[r2SCAN meta-GGA] Li2B2S5 in Cmcm, orthorhombic: mean on-site interatomic force constant (IFC) for Li = 30 N/m, mean on-site interatomic force constant (IFC) for B = 327 N/m, mean on-site interatomic force constant (IFC) for S = 199 N/m
[r2SCAN meta-GGA] Sr2Pd3P3 (strontium palladium phosphide) in Immm, orthorhombic: unscreened plasma energy ħω_pl = 3.1 eV, ⟨v_F²⟩^(1/2) = 0.53 ×10⁶ m/s, DOS at EF summed over both spin channels = 0.25 per eV per atom, electron–phonon mass-enhancement parameter λ = 0.39, transport EPC parameter = 0.46, energy below which phonons contribute 50% of the transport coupling constant λtr = 11 meV